Simulation summary

At the r2SCAN-D4/SMD//B3LYP-D4 with no outer waters level, the aqueous conversion of [Cd(C6H5N3)(H2O)5]²⁺ (octahedral, singlet, ligand bound by 1 ring N, protonated at ring N) to [Cd(C6H5N3)(H2O)6]²⁺ (pentagonal bipyramidal, singlet, ligand bound by 1 ring N, protonated at ring N) (balanced by liquid water; ligand, in any protonation state: benzotriazole) (remark: not checked against measurements) shows a standard Gibbs energy change (ΔG°, 25 °C) of 12.2 kJ mol⁻¹.
According to LAK on r2SCAN geometries, an In atom (bonded to 6 O; 3.61 Å from the defect) at interstitial H (charge +1; as a hydroxyl; nearest metals In at 2.4 Å, In at 2.6 Å, In at 2.7 Å, In at 2.7 Å and Ga at 2.9 Å) in amorphous oxide of In and Ga in the atomic ratio 2:1 (remark: such values missed their lab check, which had only other elements; a learned potential made the glass) has a ¹¹⁵In quadrupolar coupling constant C_Q of -162 MHz.
At the ωB97M-V//ωB97X-D3(BJ) level, gaseous SiH2(AsH3) (name: (arsine)dihydridosilicon) shows a Si 3p AO contribution to the ionized MO (vertical ionization) of 59 %, a Si 3s AO contribution to the ionized MO (vertical ionization) of 24 %, a H 1s AO contribution to the ionized MO (vertical ionization) of 13 % and an RMS radius of the orbital vacated by vertical ionization of 1.7 Å.
At the PBE0-D3(BJ)/SMD//B3LYP-D4 level, the aqueous-phase attack of H2O on the oxide of SiGe (modeled by the Ge(OH)₃-OSi(OH)₃ cluster) with rupture of the Ge–O bond (3 further explicit waters, in pure water, associative path) (remark: this method missed its lab check; the change with temperature is unreliable) shows a log10 k (Eyring, per bond, k in s⁻¹, 80 °C, pure water) of 4.5 and a log10 k (Eyring, per bond, k in s⁻¹, 160 °C, pure water) of 4.0.